Al₂ZnSe₂S₂ in C2
functional: GW (G0W0@r2SCAN)
calculated least direct gap: 4.31 eV
quasiparticle weight at valence top: 0.79
quasiparticle weight at conduction bottom: 0.81
calculated band gap with spin-orbit coupling: 4.22 eV
calculated least direct gap with spin-orbit coupling: 4.27 eV

InNi₂Ca in Pmma
functional: r2SCAN meta-GGA
absorption of a small sphere in water (400 to 700 nm): 22 μm²/μm³
absorption of a small sphere in water (700 to 1350 nm): 5.7 μm²/μm³

VTe₄I in P1̄
functional: r2SCAN+rVV10
mean Bader charge (V): 1.11 e
mean Bader charge (Te): -0.17 e
mean Bader charge (I): -0.44 e

C4H8N10O2 in P-1
functional: r2SCAN+rVV10
bulk modulus: 29 GPa